According to r2SCAN with HSE06 band edges, interstitial Mn in baddeleyite-type HfO2 (remark: a lower state may be missing; an unsure finite-size correction) has a 0–0 transition energy for electron capture starting from charge state +3 of 3.51 eV, a relaxation energy E_rel (electron capture, initial charge +3) of 1.05 eV, an average phonon energy for electron capture in charge state +3 of 58 meV, a HR factor S, lower limit (e⁻ capture, charge state +3) of 18.1, a classical energy barrier to non-radiative electron capture by the defect in charge state +3 of 1.44 eV and an emission FWHM at 300 K for electron capture in charge state +3 of 0.65 eV.

At the r2SCAN+rVV10//rev-vdW-DF2 level, Rh(111): cyclo[CH(CH2CH3)CH2CH2CH2CH2]* → cyclo[C(CH2CH3)CH2CH2CH2CH2]* + H* (remark: not checked against measurements; the slab's lower magnetic state isn't used) shows a Δ_rE for separately adsorbed species of 0.07 eV.

At the r2SCAN with HSE06 band edges level, substitutional Ru on the Ga site in monoclinic ordered Ga0.125Al0.875N (Cm) (chemically ordered alloy) shows a q_min (lowest stable charge state) of -2 e.

At the HSE06 on r2SCAN geometries level, an O atom (bonded to 2 In and 2 Ga; 2.66 Å from the defect) at interstitial H (charge -1; as H on metal; nearest metals Ga at 1.8 Å, In at 2.0 Å, Ga at 2.9 Å, In at 2.9 Å and In at 3.0 Å) in non-crystalline InGaZnO4 (remark: such values missed their lab check; a learned potential made the glass; usually not the lowest form at this charge) shows a ¹⁷O quadrupolar coupling constant C_Q of 3.38 MHz.